DFT results

HISS predicts that a neutral H interstitial in LaTa4O12 in Im-3m (34-atom cell) has a DOS near EF (about ±0.4 eV) of 0.244 states/eV per atom.
HSE gives an Y dopant on a Tb site (YTb) in cubic Laves phase terbium dialuminide (sublattice concentration 1/8) a DOS near EF (about ±0.4 eV) of 0.723 states/eV per atom, a spin polarization ratio near the Fermi energy of -53.12 %, a total magnetization of the cell of 44.9 Bohr magnetons and a maximum atom-resolved spin moment of 6.256 Bohr magnetons.
r²SCAN predicts that a Zr dopant on an Y site (ZrY) in tetragonal Y2RuAgC in P4/mmm, tetragonal (sublattice concentration 1/12) has a DOS near EF (about ±0.4 eV) of 0.421 states/eV per atom.
HSE predicts that a neutral Sc vacancy (8-fold site) in Sc4IrCu2Zn in R-3m (32-atom cell) has a DOS near EF (about ±0.4 eV) of 0.527 states/eV per atom.
HSE gives a vanadium dopant on a Mo site in monoclinic Nb3MoRu in C2/c, monoclinic (sublattice concentration 1/6) a DOS near EF (about ±0.4 eV) of 0.339 states/eV per atom.
HSE predicts that TiTaPt2Al4 in Pmm2 has a DOS near EF (about ±0.4 eV) of 0.503 states/eV per atom.
r²SCAN gives a neutral Au-site vacancy (VAu) (site 4 of 7) in orthorhombic PdAu14In in Amm2, orthorhombic (32-site supercell) a DOS near EF (about ±0.4 eV) of 0.274 states/eV per atom.
SG4 predicts that a neutral N interstitial in La2PtGa in P21/m (32-atom cell) has a DOS near EF (about ±0.4 eV) of 0.932 states/eV per atom.
r²SCAN gives Pt substituting for Ru in Ru2GaB in C2/c (1 in 12) a DOS near EF (about ±0.4 eV) of 0.429 states/eV per atom.
r2SCAN+rVV10 predicts that Ag substituting for Ge in Heusler FeCo2Ge in Fm-3m (1 in 8) has a DOS near EF (about ±0.4 eV) of 0.270 states/eV per atom, a spin polarization ratio near the Fermi energy of 27.17 %, a total magnetization of the cell of 45.05 Bohr magnetons and a maximum atom-resolved spin moment of 3.084 Bohr magnetons.
r²SCAN predicts that trigonal Ca3Mg3Pd5AuGa6 in P31m, trigonal (two widely spaced dopants) has a DOS near EF (about ±0.4 eV) of 0.377 states/eV per atom and an E_int of the pair (< 0 for attraction) of -0.010 eV.
r²SCAN predicts that post-perovskite calcium iridate has a DOS near EF (about ±0.4 eV) of 0.521 states/eV per atom.
HISS predicts that an I dopant on a Se site (ISe) (site 2 of 4) in monoclinic TaMo4S6Se4 in Cm, monoclinic (sublattice concentration 1/8) has a DOS near EF (about ±0.4 eV) of 0.104 states/eV per atom.
SOGGA11 gives Ta2W2S7Te in P3m1 a DOS near EF (about ±0.4 eV) of 0.350 states/eV per atom.
WC+SOC gives a Hf dopant on a Zr site (HfZr) in orthorhombic ZrGa2 in Cmmm, orthorhombic (doped with 25% hafnium) (remark: doubtful: the k-mesh, or the interpolation on it, may be too coarse) a DOS near EF (about ±0.4 eV) of 0.352 states/eV per atom.
r²SCAN predicts that triclinic WAl5 in P-1, triclinic has a DOS near EF (about ±0.4 eV) of 0.247 states/eV per atom.